Calculated properties

Compound	Case	Functional	Remark	Quadrupole coupling C_Q of ⁷¹Ga [MHz]	Field-gradient asymmetry η
a-InGaZnO4 obtained at a quenching rate of 270 K ps⁻¹	Ga atom (bonded to 5 O; 3.37 Å from the defect) at an O vacancy (charge 0; the missing O was bonded to 2 In and 1 Ga; nearest metals In at 1.7 Å, In at 2.1 Å, Ga at 2.4 Å, Ga at 3.1 Å and Ga at 3.4 Å)	r²SCAN	such values missed their lab check; a learned potential made the glass; the structure isn't a minimum in HSE06	12.3	0.35